{"compound": "single Al adatom on a free-standing h-BN monolayer containing a single B vacancy", "system": "at its adsorption site", "method": "r2SCAN+rVV10", "remark": "this method missed its lab check", "out-of-plane distance from the center plane of the sheet [Å]": 0.63}
{"compound": "Nb2SnC MAX phase", "space_group": "P63/mmc", "system": "(10-11) top surface, current along [-12-10], single crystal with fully diffuse surfaces", "method": "r2SCAN + a Boltzmann size-effect model", "remark": "not checked against measurements; its bulk resistivity comes from a calculation that missed its lab check", "square-wire resistivity at 295 K and 5 nm linewidth [μΩ·cm]": 31.1, "square-wire resistivity at 295 K and 10 nm linewidth [μΩ·cm]": 22.2, "square-wire resistivity at 295 K and 20 nm linewidth [μΩ·cm]": 17.9}